[DFT (r2SCAN)] orthorhombic uranium boron carbide (Cmcm, no. 63): average DOS within approximately ±0.2 eV of the Fermi level = 1.109 states/eV per atom
[DFT (r2SCAN)] rhombohedral Ba8IrSr6 (R-3, no. 148), neutral Sr monovacancy (V_Sr), cell size N_atoms = 30: average DOS within approximately ±0.4 eV of the Fermi level = 1.248 states/eV per atom
[DFT (r2SCAN)] orthorhombic CdMgSSe (Pmc21, no. 26), Sb replacing Se (Sb_Se), on 1 of 8 sublattice sites: total spin magnetic moment of the cell = 1 μB, highest spin magnetic moment among all atomic sites = 0.368 μB
[DFT (r2SCAN)] monoclinic AgSrTe3V (100) (P21/m, no. 11), t_film = 7.6 Å: electron affinity χ = 4.74 eV
[DFT (PBEsol)] monoclinic Ag3Al2Zn4 (C2/m, no. 12), neutral Zn monovacancy (V_Zn) (next to 6 Ag, 2 Al and 4 Zn), cell size N_atoms = 36: average DOS within approximately ±0.4 eV of the Fermi level = 0.308 states/eV per atom
[RS-DDH] Cs2AgAs (Cmcm): theoretical widest DOS gap near the Fermi level EF = 1.881 eV, theoretical highest occupied to lowest unoccupied eigenvalue gap = 1.881 eV
[DFT (PBEsol)] orthorhombic GeSi2Ti2V (Cmmm, no. 65), neutral vanadium on the Ge site, cell size N_atoms = 36: average DOS within approximately ±0.4 eV of the Fermi level = 0.757 states/eV per atom
[DFT (r2SCAN)] cubic HfNi4Ti (F-43m, no. 216), neutral Ni monovacancy (V_Ni), cell size N_atoms = 24: average DOS within approximately ±0.4 eV of the Fermi level = 0.996 states/eV per atom
[r2SCAN+rVV10] Ni5GeS2 (I4/mmm), neutral Ge-on-S antisite, 32-atom cell, from the pure elements: energy of formation = 1.49 eV
[DFT (PBEsol)] orthorhombic Mg5Rh6Sn (Cmmm, no. 65): cell volume per atom = 14.9 Å^3/atom
[PBEsol+DMFT] antiperovskite Co3SnC (Pm-3m): max. long-lived d moment (PM state) = 0.303 μB, largest instantaneous d-shell magnetic moment = 1.430 μB
[DFT (LDA)] monoclinic BrClP2Sr4 (P2/m, no. 10) (remark: doubtful): electron effective mass = 0.39 m_e
[DFT (r2SCAN)] monoclinic AlN8Sc4Y3 (P2, no. 3): cell length a = 5.674 Å, unit cell dimension b = 6.523 Å, lattice constant c = 5.681 Å
[r2SCAN+D3(BJ)] orthorhombic O3VZn (100) (Pnma, no. 62), t_film = 7.7 Å: work function φ = 4.79 eV
[SevenNet-l3i5+D3(BJ) (machine-learned potential)] trigonal Hf2S8TiZr (P3m1, no. 156), neutral S monovacancy (V_S) (site 5 of 8), vs. pure elements, 36 atoms/cell: energy of formation = 3.51 eV
[hybrid DFT (HSE06)] vacancy-ordered double perovskite rubidium hexabromopalladate(IV), (110) face, t_film = 14.6 Å: ionization energy = 7.21 eV
[DFT (PBEsol)] triclinic As2La6P3Se (P-1, no. 2): average DOS within approximately ±0.4 eV of the Fermi level = 0.231 states/eV per atom
[SCAN+rVV10] cubic CoCuInNb (110) (F-43m, no. 216), t_film = 4.3 Å: theoretical band gap = 0.00 eV
[hybrid DFT (HSE06)] tetragonal SrTe2 (I4/mcm, no. 140), neutral Te monovacancy (V_Te), cell size N_atoms = 48: theoretical widest DOS gap near the Fermi level EF = 1.081 eV, theoretical highest occupied to lowest unoccupied eigenvalue gap = 1.081 eV
[DFT (r2SCAN)] monoclinic CdCu2In2Se5 (010) (Cm, no. 8), t_film = 6.2 Å: ionization energy = 4.68 eV
[optB88-vdW] monoclinic La2NaO6Ru (P21/c, no. 14), Re replacing Ru (Re_Ru), on 1 of 4 sublattice sites (remark: not the ground state): total spin magnetic moment of the cell = 7 μB, highest spin magnetic moment among all atomic sites = 1.693 μB
[DFT (LDA)] InBi (I4/m): average DOS within approximately ±0.2 eV of the Fermi level = 0.507 states/eV per atom
[DFT (PBEsol)] tetragonal Cd4S5Sn (I4/mmm, no. 139), neutral Cd monovacancy (V_Cd) (site 1 of 2), cell size N_atoms = 50: average DOS within approximately ±0.4 eV of the Fermi level = 0.125 states/eV per atom
[MACE-MPA-0 (machine-learned potential)] rhombohedral Ag3Ca4Ge (R-3m, no. 166), neutral Ag on the Ge site (Ag_Ge), vs. pure elements, 32 atoms/cell: energy of formation = 0.69 eV